Crystal, Space group, System, Functional, Result
trigonal In3GaTeSe3, "P3m1, no. 156", -, HSE06@PBE, computed electronic band gap 0.93 eV
cubic MnPtNi6, "Fm-3m, no. 225", +0.75% uniaxial strain parallel to [001], PBEsol, density of states within about 0.2 eV of the Fermi energy 1.228 states/eV per atom; largest atomic spin magnetic moment 3.430 μ_B; strain energy 0.330 meV per atom; axial stress under uniaxial loading (tensile positive) 1.300 GPa